Calculated properties

[r2SCAN] Zr9Mo4Rh (P63/mmc): interband ε2 (3 eV) = 19, interband ε2 (5 eV) = 10
[r²SCAN+rVV10] Be1 Cs1 P1 (P4/nmm, #129): interband ε2 (0.5 eV) = 14, interband ε2 (0.75 eV) = 4.1, interband ε2 (1 eV) = 2.2, interband ε2 (1.25 eV) = 1.7, interband ε2 (1.5 eV) = 1.5, interband ε2 (2 eV) = 1.3
[r2SCAN] O6 Os1 Rb2 Y1 (Fm-3m, #225): interband ε2 (0.5 eV) = 17, interband ε2 (0.75 eV) = 2.1, interband ε2 (1 eV) = 0.21, interband ε2 (1.25 eV) = 0.02, interband ε2 (1.5 eV) = 0.01, interband ε2 (2 eV) = 0.36
[r2SCAN] O2 Pa2 Se1 (P-3m1, #164): interband ε2 (0.5 eV) = 41, interband ε2 (0.75 eV) = 29, interband ε2 (1 eV) = 26, interband ε2 (1.25 eV) = 21, interband ε2 (1.5 eV) = 17, interband ε2 (2 eV) = 8.0